Computed values

Cs3LiS6U2 (#12); r2SCAN+rVV10; U 6d projected DOS at the Fermi level (states/eV per U atom): 0.061; U 5f projected DOS at the Fermi level (states/eV per U atom): 0.83; S 3p projected DOS at the Fermi level (states/eV per S atom): 0.033
Ag2La3Pd (#65); r2SCAN; ⟨V_Bader⟩(La): 24.0 Å³; ⟨V_Bader⟩(Pd): 29.1 Å³; ⟨V_Bader⟩(Ag): 29.1 Å³
Ca2NpO5 (#15), Np-237 Mossbauer data; r2SCAN; δIS (Np, rel. to NpAl2): -61 mm/s
Nb4Pd (#69); r2SCAN; bulk elastic modulus: 183 GPa
K2MnTe6Zr2 (#12); r2SCAN+rVV10 shifted to the HSE06 gap; long-wavelength index of refraction: 3.18; high-frequency dielectric constant: 10.1; refractive index at a wavelength of 589 nm: 3.56; birefringence Δn at long wavelengths: 0.799; birefringence at 589 nm: 0.352; direct absorption edge (α = 1 μm⁻¹): 1.16 eV
I6PuRb2 (#2); r2SCAN+rVV10; Bader partial charge averaged over Rb sites: 0.86 e; Bader partial charge averaged over Pu sites: 1.82 e; Bader partial charge averaged over I sites: -0.59 e
Cu5PdSi2 (#71); r2SCAN; Bader partial charge averaged over Pd sites: -0.39 e; Bader partial charge averaged over Cu sites: 0.01 e; Bader partial charge averaged over Si sites: 0.18 e
Bi4SiTe7 (#164); r2SCAN+rVV10; E(VB) − E(VB−1): 0.07 eV
Li8CoO6 (P63cm); r2SCAN+U; total magnetic moment per atom: 0.3 μB/atom
CuTi4Zn (#123); r2SCAN; spectral position of the reflectivity minimum: 400 nm; reflectivity at the dip: 45 %
CIn2Ti2 (#166); r2SCAN; distance between the nearest titanium and carbon atoms: 2.13 Å; dNN(In–In): 2.83 Å
Cu2F3 (#44); r2SCAN; formation energy from the elements: -1.5 eV per atom